Simulation summary

| formula | symmetry | functional | remark | result |
|---|---|---|---|---|
| ordered Hf0.75Ti0.25S0.5Se1.5 | C2/m | DFT (LDA) | doubtful: the gap is so narrow that the bands may be crossed or inverted | calculated band gap 0.05 eV |
| Sn6Ge2Te3Se5 | I4/mmm | SG4 | doubtful: the cell and its end members may not have kept one structure | mixing energy relative to Sn3GeTe4 and Sn3GeSe4 in the P4/mmm structure 11.35 meV per atom |